Calculated properties

formula & functional & remark & adsorption energy from the free atom (negative if bound) [eV] \\
\hline
Rh adatom on Rh(111), ε_biax = +1.5% & RPBE & the same calculation in r2SCAN+rVV10 missed its lab check on metal adatoms; functionals disagree on its spin & -3.694 \\
Cu adatom on Cu(111), 3% biaxial compression & RPBE & the same calculation in r2SCAN+rVV10 missed its lab check on metal adatoms & -2.261 \\
single Mo adatom on Ta(110) with Ag in a quarter of its top layer & r²SCAN+rVV10 & this method missed its lab check on metal adatoms; the added element's arrangement is assumed & -4.288 \\
Ru adatom on C-covered Ru(0001) (θ = 0.25 ML) & DFT (PBEsol) & the same calculation in r2SCAN+rVV10 missed its lab check on metal adatoms; the adatom is metastable, as it's lower once it enters or rearranges the surface; the added element's arrangement is assumed & -6.725 \\